First-principles data

Ta₂WMoSi₈ (Cmm2), (100) in-plane biaxial strain of -3%, no out-of-plane cell relaxation | PBE | ⟨d_NN⟩ 2.566 Å | minimum first-shell distance around Si 2.551 Å | longest Si bond length in the first coordination shell 2.649 Å
As₂Sb₂SeTe₅, two-dimensional crystal | PBEsol | ⟨d_NN⟩ 2.816 Å | separation of the outermost nuclei along the surface normal 7.203 Å | lattice constant a 4.064 Å | b 7.063 Å | average nearest-neighbor distance at the 6-coordinate As site 2.863 Å